adsorbed CH$_{3}$C(CH$_{2}$)NH$_{2}$ → adsorbed CH$_{3}$C(CH)NH$_{2}$ + adsorbed H on θ-CuAl$_{2}$(101) with Al/Cu termination by rev-vdW-DF2 => C-H distance in the transition state (breaking bond) 1.68 Å, magnitude of the transition state's imaginary frequency (rigid slab) 1063 cm-1, net Bader charge on the adsorbate in the transition state -0.47 e, zero-point correction to the forward barrier -0.17 eV
the reaction CH2CCH(CH2)O* → CH2CH(O)CCH* + H* on Ir(100) by rev-vdW-DF2 => C-H distance in the transition state (breaking bond) 1.52 Å, magnitude of the transition state's imaginary frequency (rigid slab) 867 cm-1, net Bader charge on the adsorbate in the transition state -0.83 e, zero-point correction to the forward barrier -0.16 eV
reaction Ru(C6H6)(chd)* → Ru(cyclo[CCHCHCHCHCH])(chd)* + H* on Al/Ru-terminated RuAl(110), chd: 1,3-cyclohexadiene by rev-vdW-DF2 => C-H distance in the transition state (breaking bond) 1.53 Å, magnitude of the transition state's imaginary frequency (rigid slab) 729 cm-1, net Bader charge on the adsorbate in the transition state -0.24 e, zero-point correction to the forward barrier -0.19 eV
the reaction Rh(acac)(cod)* → Rh(cyclo[CH2CH2CHCHCH2CHCHCH])(acac)* + H* on Rh(111) precovered with 23.5 B per nm², 1.57 nm² cell, acac: acetylacetonate, cod: 1,5-cyclooctadiene by rev-vdW-DF2 (remark: the layer has a lower arrangement that the search missed; the surface itself rearranges; the search may have missed a lower arrangement of the layer) => C-H distance in the transition state (breaking bond) 1.62 Å, magnitude of the transition state's imaginary frequency (rigid slab) 1408 cm-1, net Bader charge on the adsorbate in the transition state -0.64 e, zero-point correction to the forward barrier -0.19 eV
reaction Ru(Me-amd)2(CO)2* + O* → Ru(CH3NC(CH3)NCH2)(Me-amd)(CO)2* + OH* on Ru(10-15) precovered with 5.9 O per nm², 1.69 nm² cell, Me-amd: N,N'-dimethylacetamidinate by rev-vdW-DF2 (remark: the layer rearranges into a higher form than its reference, and a lower one may exist; the search may have missed a lower arrangement of the layer) => C-H distance in the transition state (breaking bond) 1.46 Å, H-O distance in the transition state (forming bond) 1.20 Å, magnitude of the transition state's imaginary frequency (rigid slab) 1542 cm-1, net Bader charge on the adsorbate in the transition state -1.08 e, zero-point correction to the forward barrier -0.19 eV
CH$_{2}$C(O)O* → CHC(O)O* + H* on Pt(111) by rev-vdW-DF2 => C-H distance in the transition state (breaking bond) 1.52 Å, magnitude of the transition state's imaginary frequency (rigid slab) 735 cm-1, net Bader charge on the adsorbate in the transition state -0.42 e, zero-point correction to the forward barrier -0.14 eV